First-principles data

We ran GGA-PBEsol on monoclinic SSeZr2 (Pc, #7) and found that its power reflection coefficient at 589 nm is 45.92 %, its refractive index at 589 nm is 3.324 and its 589 nm extinction coefficient is 2.426.
We ran r²SCAN on tetragonal BaCo2Si2(1 0 1) surface (I4/mmm, #139) (11.1 Å thick) and found that its average nearest-neighbour interatomic distance is 2.372 angstrom, its separation of the film's two opposite outermost atomic planes is 10.11 angstrom and its shortest interatomic contact is 2.087 angstrom.
When a (010) film of Ga3Al2NP4 (about 8 Å thick (on the ordered crystal's own axes), with Sb for the outermost P) is calculated with DFT-LDA, the E_vac − E_CBM is 3.99 eV.
When WCo8 (I4/mmm) is calculated with HSEsol, the N(E) within ~0.2 eV of EF is 0.493 states/eV per atom, the spin polarization near the Fermi level is -0.71 % and the largest atomic spin magnetic moment is 1.839 Bohr magnetons.